DFT results

Ba₂Fe₂O₃S₂ (R3̄c) was studied in r2SCAN meta-GGA, where its density equals 4.01 g/cc, its E_compound − E_competing phases equals -23 meV/atom and its energy of cohesion equals 5.14 eV per atom. ScPdAs (F4̄3m) was studied in r²SCAN+rVV10, where its density equals 6.70 g/cc, its E_compound − E_competing phases equals 89 meV/atom and its energy of cohesion equals 5.05 eV per atom. rutile FeF₂ (P4₂/mnm) was studied in GGA-PBE, where its density equals 4.16 g/cc, its E_compound − E_competing phases equals 47 meV/atom and its energy of cohesion equals 4.32 eV per atom. When it is measured, the density is 4.28 g/cm³ (rutile) and the cohesive energy is 4.29 eV per atom (heats of formation). Ag2SiSe3 (Cmc21) was studied in GGA-PBE, where its density equals 5.23 g/cc, its E_compound − E_competing phases equals 16 meV/atom and its energy of cohesion equals 3.17 eV per atom. Within GGA-PBE, HfIrSn (P6̄2c) is found to have a density of 14.09 g/cc, an E_compound − E_competing phases of -56 meV/atom, an energy of cohesion of 6.33 eV per atom and a density of states at the Fermi level of 0.43 per eV per atom. SbAsF₈ (P2₁/m) was studied in r²SCAN+rVV10, where its density equals 3.91 g/cc, its E_compound − E_competing phases equals 0 meV/atom and its energy of cohesion equals 3.69 eV per atom. Within GGA-PBE, Y4AsP2 (P4/mmm) is found to have a density of 4.52 g/cc, an E_compound − E_competing phases of 68 meV/atom, an energy of cohesion of 5.14 eV per atom and a density of states at the Fermi level of 0.72 per eV per atom. CsReCl₄ (P4/mmm) was studied in r²SCAN+rVV10, where its density equals 3.33 g/cc, its E_compound − E_competing phases equals 108 meV/atom and its energy of cohesion equals 3.72 eV per atom.